Simulation summary

Calculations on Cs₂V₂I₃Br₃ in P-3m1, #164 ((2+2) SL) with RPBE (remark: not the ground state; doubtful) yield a reciprocal of the direction-averaged inverse hole effective mass of 3.415 m0.
With vdW-DF-cx, we obtain for BaPbHf₂O₆ in P4/mmm, #123 (remark: doubtful) a reciprocal of the direction-averaged inverse hole effective mass of 1.601 m0.
With GGA-PBE, we obtain for Cd₄S₂TeSe in I-42m, #121 a reciprocal of the direction-averaged inverse hole effective mass of 0.174 m0.
With revTPSS, we obtain for Ba₄TeSe₃ in Pm-3m, #221 a reciprocal of the direction-averaged inverse hole effective mass of 0.463 m0.
Calculations on marcasite-type osmium diphosphide with DFT-LDA (remark: doubtful) yield a reciprocal of the direction-averaged inverse hole effective mass of 0.979 m0.
With DFT-LDA, we obtain for SnPtSe2S2 in Cm (1 + 1 superlattice) (remark: doubtful: the gap is so narrow that the bands may be inverted) a reciprocal of the direction-averaged inverse hole effective mass of 0.413 m0.
With PBE+D3, we obtain for Al2AsP in P-4m2 a reciprocal of the direction-averaged inverse hole effective mass of 0.290 m0.